DFT results

compound, symmetry, system, theory, remark, result
Mn single atom + V_S(top) in free-standing 1T-HfS2 monolayer, -, at the first-order saddle point of the penetration path, r²SCAN+rVV10, the spin state depends on the k-mesh, site-projected moment of Mn (Hirshfeld scheme) 3.96 Bohr magnetons; N↑ − N↓ 3 Bohr magnetons
one Mn atom on substrate-free monolayer 1H-MoSe2 with a Mo-centred vacancy including three of its first-shell Se atoms (cut from the top face), -, at the first-order saddle point of the penetration path, r²SCAN+rVV10, the spin state depends on the k-mesh; the top is a crossing of two electronic states, site-projected moment of Mn (Hirshfeld scheme) 3.65 Bohr magnetons; N↑ − N↓ 3 Bohr magnetons
"Mn single atom on pristine 1T-phase PtSe2 monolayer, free-standing", -, at the first-order saddle point of the penetration path, r²SCAN+rVV10, the spin state depends on the k-mesh, site-projected moment of Mn (Hirshfeld scheme) 3.93 Bohr magnetons; N↑ − N↓ 3 Bohr magnetons
Fe, Im-3m, "Mn on Fe's site at the 1/2⟨111⟩ screw dislocation, Burgers vector 1/2⟨111⟩, line along ⟨111⟩, one defect per 7.4 Å of line", RPBE, the guest's moment changes sign between sites or methods; functionals differ widely in iron, local magnetic moment of Mn at the dislocation core (Hirshfeld partitioning) 2.87 Bohr magnetons
lone Mn atom on a free-standing graphene membrane with a 21.8° tilt grain boundary consisting of pentagons and heptagons, -, relaxed adsorption geometry, r²SCAN+rVV10, the spin state depends on the k-mesh, site-projected moment of Mn (Hirshfeld scheme) 5.55 Bohr magnetons; N↑ − N↓ 5.03 Bohr magnetons